Calculations on Rb2Tl2Te2Se [C2/m] with r2SCAN+rVV10 yield a Tl-6s N(E_F) per eV per Tl atom of 0.025, a Tl-6p N(E_F) per eV per Tl atom of 0.007, a Te-5s N(E_F) per eV per Te atom of 0.001, a Te-5p N(E_F) per eV per Te atom of 0.073 and a Se-4p N(E_F) per eV per Se atom of 0.005. With HSE06, we obtain for MgMn5Cr(PO4)6 [P1] a largest absolute integrated magnetization in any Mn atomic sphere of 4.25 μB and a largest absolute integrated magnetization in any Cr atomic sphere of 2.40 μB. With r²SCAN, we obtain for intermetallic TaVSn [I4mm] a 400–700 nm absorption cross section per volume of a sphere in water in the small-particle limit of 11 μm²/μm³ and a 700–1350 nm absorption cross section per volume of a sphere in water in the small-particle limit of 3.9 μm²/μm³. Calculations on ScPt2Au [P4/mmm] with r²SCAN yield a 400–700 nm absorption cross section per volume of a sphere in water in the small-particle limit of 7.5 μm²/μm³ and a 700–1350 nm absorption cross section per volume of a sphere in water in the small-particle limit of 1.3 μm²/μm³.